First-principles data

Formula	Symmetry	Case	Theory	Remark	Result
zinc blende GaAs	F-43m	C_As–Se_As center, charge 0, Cs symmetry, local vibrational mode: the highest of 3, mainly a stretch of Ga-C	PBEsol at r2SCAN's lattice	-	harmonic vibrational frequency (64-site supercell, single k-point) 567 1/cm
wurtzite GaN	P6_3mc	Na_Ga defect, charge -2, C3v symmetry, local vibrational mode: the 4th highest of 7, mostly of atoms other than the defect's Na, 2-fold degenerate	r2SCAN meta-GGA	may lie within the host's longitudinal optical band	harm. freq. 750 1/cm
clean Mo(110)	-	band of the bend of OH bonded to three Mo (the higher in wavenumber of 2 such; one mode per cell) at the reacting site before the step OH* → O* + H* (earlier: OH is adsorbed alone), 1.1 nm² per periodic cell	r2SCAN+rVV10	such values missed their lab check in r2SCAN+rVV10	harm. freq. 599 1/cm; harmonic wavenumber with deuterium substituted for hydrogen 457 1/cm
β-Si3N4(0001) with OH and NH coverages of 6.0 and 6.0 nm⁻²	-	band of the N-H stretch of weakly hydrogen-bonded NH bonded to two Si (one mode per cell) at the reacting site after the step O-H* + HfCl4 → O-HfCl3* + HCl, 1.5 nm² per periodic cell	r2SCAN+rVV10	such values missed their lab check in r2SCAN+rVV10; the product may have lower forms	harm. freq. 3476 1/cm; harmonic wavenumber with deuterium substituted for hydrogen 2540 1/cm
hydroxylated (101) face of α-cristobalite SiO2 with 4.9 OH nm⁻² present as single silanols	-	band of the Si-O stretch of O bonded to B and Si (mixed with the bend of OH bonded to Si; bend of OH bonded to B; the higher in wavenumber of 2 such; one mode per cell) at the reacting site after the step B-O-H* + Hf(NMe2)4 → B-O-Hf(NMe2)3* + HNMe2 (earlier: BCl3 binds at O-H and loses Cl as HCl, then H2O replaces the grafted group's Cl with OH, releasing HCl (twice)), 1.6 nm² per periodic cell	rev-vdW-DF2	such values missed their lab check in r2SCAN+rVV10; the product may have lower forms	harm. freq. 1071 1/cm
clean Ir(111)	-	band of the C-H stretch of CH bonded to two C and Ir (2 modes per cell) at the reacting site after the step Pt(MeCp)Me3 → Pt(MeCp)Me2* + Me*, 1.0 nm² per periodic cell	GGA-PBEsol	such values missed their lab check in r2SCAN+rVV10; other bonds also changed, which the equation doesn't show; the product may have lower forms	harmonic vibrational frequency (intensity-weighted average) 2952 1/cm
3C-GaP	-	N_P–H_i center, charge 0, C3v symmetry, local vibrational mode: the 3rd highest of 4, 2-fold degenerate	PBEsol at r2SCAN's lattice	-	harmonic vibrational frequency (64-site supercell, single k-point) 463 1/cm
amorphous InGaZnO4 with 6.9 OH per nm²	-	band of the O-H stretch of OH bonded to Ga (one mode per cell) at the reacting site before the step O-H* + Si(OEt)4 → O-Si(OEt)3* + EtOH, 1.2 nm² cell	rev-vdW-DF2	such values missed their lab check in r2SCAN+rVV10; one small patch, and a learned potential made the glass	harm. freq. 3670 1/cm
zinc blende SiC	-	B_C–H_i center, 3C polytype, charge 0, C2v symmetry, local vibrational mode: the 2nd highest of 3, a bend or wag of H across its bond to B	PBEsol at r2SCAN's lattice	-	harm. freq. 1592 1/cm
bare Ru(0001)	-	band of the bend of CH bonded to two C and Ru (the 7th highest in wavenumber of 7 such; one mode per cell) at the reacting site after the step C5H5* → C5H4* + H* (earlier: Cp is adsorbed alone), 1.0 nm² cell	r2SCAN+rVV10	such values missed their lab check in r2SCAN+rVV10; the product may have lower forms	harm. freq. 704 1/cm; harmonic wavenumber with deuterium substituted for hydrogen 511 1/cm
A-type La2O3	-	Al_La–N_O center, charge +4, at a 4-fold site of O, C1 symmetry, local vibrational mode: the highest of 6	PBEsol at r2SCAN's lattice	its lab check passed, but had no case like this	harm. freq. 1161 1/cm
wurtzite AlN	P6_3mc	B_Al–N_i center, charge -1, Cs symmetry, local vibrational mode: the highest of 3, shared by the defect's N and B	r2SCAN meta-GGA	-	harm. freq. 1192 1/cm; harmonic local-mode frequency with boron-10 substituted for the defect's boron-11 atom 1212 1/cm; localised-mode wavenumber in the harmonic approximation for ¹⁵N rather than ¹⁴N on the defect's N site 1172 1/cm; harmonic wavenumber ν̃ with one nitrogen-14 atom 1.49 Å from the defect's nitrogen replaced by nitrogen-15 1187 1/cm